Calculated properties

Task: estimate the RPBE//rev-vdW-DF2 result for the reaction Ru(acac)3* → Ru(CH3C(O)CHC(CH2)O)(acac)2* + H* on Ru(0001) precovered with 3.1 C2H5 per nm² (1.59 nm² cell, acac: acetylacetonate).
Answer: ΔE<sub>TS</sub> relative to the clean surface (gas-phase reference for both) 1.31 eV